HISS predicts that Ca3CrN3 [Cmcm] (remark: doubtful: differences from other cells or methods may come from unequal k-meshes, smearings or other settings) has a largest spin moment on one atom of 0.878 μB.
r²SCAN+SOC gives Pb$_\text{Al}$ (11-fold site) in tetragonal Al$_{5}$PtMg [P4/mmm] (sublattice concentration 1/20) a substitution energy of 1.5 eV.
PBEsol gives a thin film exposing the (001) face of Ga$_{2}$Ti (~12 Å thick, outermost Ga replaced by Al) a work function of 4.2 eV.
vdW-DF-C09 predicts that neutral V$_\text{C}$ (site 3 of 6) in trigonal PbSi$_{2}$C$_{3}$ [P3m1] (36-atom supercell) (remark: doubtful: the moment doesn't fit the electron count, so bands are partly filled on this k-mesh) has a net spin moment of the cell of 1.126 μB and a largest spin moment on one atom of 0.303 μB.
PBEsol predicts that tetragonal AgSbS$_{2}$(100) surface [P4mm] (8.2 Å thick film) has an electron affinity of 4.6 eV.
r²SCAN predicts that neutral Mg$_\text{i}$ in tetragonal Ir$_{4}$Mg$_{8}$Sr [I4/mmm] (52-atom supercell) (remark: doubtful: the result may have an error that comes from the set-up or the analysis) has a largest shift of a host atom of 2.065 Å.
PET-OMat-S (machine-learned potential) gives TaCo4Ga3 [I4/mmm] a bulk modulus of 169 GPa.
OFR2 predicts that Cu substituting for Zn (site 2 of 3) in Mg2Zn5O7 [Immm] (20% Cu) has a calculated widest gap near the Fermi level of 0.319 eV and a calculated gap between filled and empty levels of 0.000 eV.
BLYP gives Pb$_\text{Sn}$ in a sheet of HfSn$_{2}$F$_{8}$ (sublattice concentration 1/8) (remark: doubtful) an ionization potential of 6.1 eV.
HSE06 predicts that trigonal SnPbS$_{2}$(10$\bar{1}$0) surface [P$\bar{3}$m1] (11.9 Å thick film) (remark: doubtful: the cells may differ in a second way, such as a distortion that only some of them made, so their differences needn't come from the stated change) has a calculated smallest direct gap of 1.394 eV.
r²SCAN gives Lu$_\text{Sc}$ in rhombohedral Ni$_{3}$IrSc$_{2}$ [R$\bar{3}$m] (sublattice concentration 1/8) a density of states within about 0.4 eV of the Fermi level of 0.827 states/eV per atom.
r²SCAN predicts that tetragonal Pt$_{2}$TiMgSr(100) surface [I$\bar{4}$m2] (4.3 Å thick film) has a mean distance to the nearest neighbour of 2.613 Å, a distance between the film's outermost nuclei of 2.961 Å and a shortest distance between two atoms of 2.410 Å.
HISS predicts that hexagonal Sn$_{3}$Zr$_{5}$S [P6$_{3}$/mcm] has a density of states within about 0.4 eV of the Fermi level of 0.345 states/eV per atom.
PBEsol predicts that the (110) surface of Ru2GeSi [Fm-3m] (4.2 Å film) has a work function of 4.9 eV.
LDA predicts that neutral Pt$_\text{Te}$ in monoclinic Pt$_{2}$S$_{2}$SeTe [P2/m] (24-atom supercell, referenced to the pure elements) (remark: doubtful: it includes the strain energy of another functional's geometry) has a formation energy of 1.1 eV.
HSE06 predicts that tetragonal TaHfSi(100) surface [P4/nmm] (7.6 Å thick film) has a density of states within about 0.2 eV of the Fermi level of 0.736 states/eV per atom.
HSE12s gives orthorhombic VMgO$_{3}$(010) surface [Cmcm] (10.1 Å thick film) (remark: doubtful: it includes the strain energy of another functional's geometry) a surface energy of 0.8 J/m2.
N12-SX gives orthorhombic Zn$_{2}$HgS$_{3}$(100) surface [Imm2] (7.8 Å thick film) an electron affinity of 3.6 eV.
HSE06 gives tetragonal Sr$_{3}$BaS$_{4}$(110) surface [P4/mmm] (12.2 Å thick film) an electron affinity of 1.6 eV.
HSE06 predicts that Pb substituting for In (next to 4 Ag and 6 Au) in Au3Ag2In3 [C2/m] (1 in 9) has a density of states within about 0.4 eV of the Fermi level of 0.261 states/eV per atom.
PBEsol+DMFT predicts that cubic perovskite MoBaO$_{3}$ [Pm$\bar{3}$m] has a largest lasting moment of a d shell in the paramagnet of 0.493 μB and a largest instantaneous moment of a d shell of 1.790 μB.
r²SCAN+rVV10 gives tetragonal RhCaSi [P4/nmm] a density of states within about 0.4 eV of the Fermi level of 0.478 states/eV per atom.
optB88-vdW predicts that the (11-20) surface of BaTlAs [P3m1] (4.6 Å film) has a calculated band gap of 0.0 eV.
SevenNet-l3i5 (machine-learned potential) gives orthorhombic Zn$_{3}$Ni$_{2}$Sr [Cmcm] a formation energy of -0.3 eV/atom.
MS-B86bl predicts that trigonal Cu$_{2}$Ni(0001) surface [P$\bar{3}$m1] (6.1 Å thick film) has a surface energy of 1.5 J/m2.
HSE06 predicts that a thin film exposing the (110) face of ZnNaK$_{2}$F$_{6}$ (~9 Å thick, outermost F replaced by Cl) (remark: doubtful) has a work function of 6.1 eV.
rVV10 predicts that an atomically thin sheet of rhombohedral MgI$_{2}$ [R$\bar{3}$m] (3-layer) has a calculated band gap of 3.3 eV.
r²SCAN predicts that monoclinic InZnZr$_{4}$(010) surface [C2/m] (7.8 Å thick film) has a density of states within about 0.2 eV of the Fermi level of 0.828 states/eV per atom.
r²SCAN predicts that tetragonal Pd$_{2}$Ti$_{3}$Hf(110) surface [P4mm] (8.8 Å thick film) has a work function of 4.0 eV.
PBEsol gives tetragonal Ru$_{4}$W [I4/m] a density of states within about 0.4 eV of the Fermi level of 0.993 states/eV per atom.
LDA gives tetragonal IrHf$_{2}$(001) surface [I4/mmm] (15.6 Å thick film) a density of states within about 0.2 eV of the Fermi level of 0.826 states/eV per atom.
PET-OMAD-S (machine-learned potential) gives monoclinic ZnPb$_{3}$STe$_{2}$Se [Pm] a bulk modulus of 29 GPa.